At the r2SCAN+rVV10 level, a C atom (bonded to H and 2 C; one of 3 alike) of intact adsorbed RuCp2 on bare, unpassivated (10-10) AlN (surface concentration Γ = 1.08 nm⁻²) (remark: partly dissociated, with a bond stretched by over 18%) shows a bond length C-H of 1.08 Å, a shortest bond length C-C of 1.40 Å, a longest bond length C-C of 1.44 Å and a height above the adsorbate-free surface's top heavy atom of 2.8 Å.
At the r2SCAN+rVV10 level, a C atom (bonded to H, 2 C and Ru; one of 5 alike) of intact adsorbed RuCpEt(CO)2 on non-crystalline Al2O3 carrying 7.2 OH per nm² of surface (surface concentration Γ = 0.90 nm⁻²) (remark: one small patch, and a learned potential made the glass; the surface is metastable, as it has a lower form) shows a bond length C-H of 1.08 Å, a bond length C-C of 1.43 Å, a bond length C-Ru of 2.28 Å and a height above the adsorbate-free surface's top heavy atom of 2.2 Å.
According to r2SCAN+rVV10, a C atom (bonded to 3 H and C; C-C 1.53 Å; one of 2 alike) of intact adsorbed Hf(NEtMe)4 on non-crystalline SiO2 carrying 4.1 OH per nm² of surface (surface concentration Γ = 0.69 nm⁻²) (remark: one small patch, and a learned potential made the glass; the surface is metastable, as it has a lower form; at best metastable, as a reacted form is lower) has a bond length C-H of 1.09 Å and a height above the adsorbate-free surface's top heavy atom of 2.2 Å.
According to r2SCAN+rVV10, a C atom (in CH3Ga; bonded to 3 H and Ga) of the adsorbed product of the step O-H* + O-GaMe2* → (O)2GaMe* + CH4 (earlier: GaMe3 binds at O-H and loses Me as CH4) on non-crystalline InGaZnO4 carrying 6.9 OH per nm² of surface (surface concentration Γ = 0.86 nm⁻²) (remark: one small patch, and a learned potential made the glass; the surface is metastable, as it has a lower form; the product may have lower forms) has a bond length C-H of 1.09 Å, a bond length C-Ga of 1.93 Å and a height above the adsorbate-free surface's top heavy atom of 2.6 Å.
At the r2SCAN+rVV10 level, a C atom (bonded to 3 H and C) of intact adsorbed EtSH on aminated m-HfO2(001) with 3.8 bridging NH2/nm² and 3.8 bridging OH/nm² (surface concentration Γ = 0.95 nm⁻²) (remark: the surface is metastable, as it has a lower form) shows a bond length C-H of 1.09 Å, a bond length C-C of 1.52 Å and a height above the adsorbate-free surface's top heavy atom of 2.5 Å.
At the r2SCAN+rVV10 level, a C atom (bonded to H, 2 C and Mg; one of 2 alike) of intact adsorbed MgCp2 on pristine Mo(110) (surface concentration Γ = 0.89 nm⁻²) (remark: partly dissociated, with a bond stretched by over 18%) shows a bond length C-H of 1.09 Å, a shortest bond length C-C of 1.38 Å, a longest bond length C-C of 1.46 Å, a bond length C-Mg of 2.26 Å and a height above the adsorbate-free surface's top heavy atom of 3.5 Å.
At the r2SCAN+rVV10 level, a C atom (bonded to H and 2 C, and to Ru of the surface; one of 3 alike) of intact adsorbed aniline on pristine Ru(0001) (surface concentration Γ = 0.99 nm⁻²) shows a bond length C-H of 1.09 Å, a shortest bond length C-C of 1.43 Å, a longest bond length C-C of 1.45 Å, a bond length C-Ru (to the surface) of 2.15 Å and a height above the adsorbate-free surface's top heavy atom of 2.2 Å.
At the r2SCAN+rVV10 level, a C atom (in C6H14NSi; bonded to 3 H and C; one of 4 alike) of reacted SiH3(NiPr2) (split into C6H14NSi (on Ir and O), 2 × H (on Ir) and OH (with O from the slab, with no bond to the surface)) on Ir(111)-(2×2) with 0.25 ML of O in fcc sites (surface concentration Γ = 0.98 nm⁻²) (remark: other products may be lower) shows a bond length C-H of 1.09 Å, a bond length C-C of 1.53 Å and a height above the adsorbate-free surface's top heavy atom of 2.3 Å.
At the r2SCAN+rVV10 level, a C atom (bonded to 2 H, C and S) of intact adsorbed EtSH on Ge(100)-p(2×2) (clean, buckled dimers) (surface concentration Γ = 0.78 nm⁻²) shows a bond length C-H of 1.09 Å, a bond length C-C of 1.51 Å, a bond length C-S of 1.82 Å and a height above the adsorbate-free surface's top heavy atom of 1.5 Å.
At the r2SCAN+rVV10 level, a C atom (in C5H5Co; bonded to H, 2 C and Co; one of 5 alike) of the adsorbed product of the step Si-H* + CoCp2 → Si-Co(C5H5)* + CpH on Si(100)-(2×1) with two H atoms per dimer, one at each end (surface concentration Γ = 0.85 nm⁻²) (remark: the product may have lower forms) shows a bond length C-H of 1.08 Å, a shortest bond length C-C of 1.42 Å, a longest bond length C-C of 1.44 Å, a bond length C-Co of 2.07 Å and a height above the adsorbate-free surface's top heavy atom of 2.9 Å.
At the r2SCAN+rVV10 level, a C atom (bonded to 3 H and C; C-C 1.51 Å) of gaseous N,N'-diisopropylacetamidine (HiPr-amd) (isolated molecule) shows a bond length C-H of 1.09 Å.
According to r2SCAN+rVV10, a C atom (bonded to 3 H and Si; one of 3 alike) of intact adsorbed SiMe3(OMe) on bare RuAl(110) (coverage 1.00 per nm²) (remark: at best metastable, as a reacted form is lower) has a bond length C-H of 1.09 Å, a bond length C-Si of 1.87 Å and a height above the adsorbate-free surface's top heavy atom of 5.1 Å.
At the r2SCAN+rVV10 level, a C atom (in CH3O3S, which has no bond to the surface; bonded to 3 H and S) of reacted MeSO3H (split into CH3O3S (with no bond to the surface) and H (on N)) on β-Si3N4(0001) surface with 6.0 NH2 and 6.0 NH groups per nm² (surface concentration Γ = 0.67 nm⁻²) (remark: other products may be lower) shows a bond length C-H of 1.09 Å, a bond length C-S of 1.77 Å and a height above the adsorbate-free surface's top heavy atom of 3.8 Å.
At the r2SCAN+rVV10 level, a C atom (bonded to 3 H and C; one of 3 alike) of gaseous (tert-butyl)phosphine (PH2(tBu)) (free molecule) shows a bond length C-H of 1.09 Å and a bond length C-C of 1.53 Å.
According to r2SCAN+rVV10, a C atom (in C6H19N2Si, which has no bond to the surface; bonded to 3 H and N; C-N 1.49 Å; one of 3 alike) of reacted SiMe2(NMe2)2 (turned into C6H19N2Si (with H from the slab, with no bond to the surface)) on (111) face of TiN with a full O adlayer, one-third H-capped, occupying the positions of the missing next N layer (surface concentration Γ = 1.08 nm⁻²) (remark: an idealized termination; other products may be lower) has a bond length C-H of 1.09 Å and a height above the adsorbate-free surface's top heavy atom of 2.6 Å.
At the r2SCAN+rVV10 level, a C atom (bonded to 2 H and 2 C; one of 2 alike) of intact adsorbed BuSH on pristine Cu(111) (surface concentration Γ = 1.14 nm⁻²) shows a bond length C-H of 1.10 Å, a bond length C-C of 1.52 Å and a height above the adsorbate-free surface's top heavy atom of 3.5 Å.
According to r2SCAN+rVV10, a C atom (bonded to 3 H and Si; one of 2 alike) of intact adsorbed SiMe2(NMe2)2 on monoclinic ZrO2(-111) hydroxylated to 4.5 bridged OH groups/nm² (surface concentration Γ = 0.75 nm⁻²) (remark: a bond of the surface opens) has a bond length C-H of 1.09 Å, a bond length C-Si of 1.88 Å and a height above the adsorbate-free surface's top heavy atom of 3.7 Å.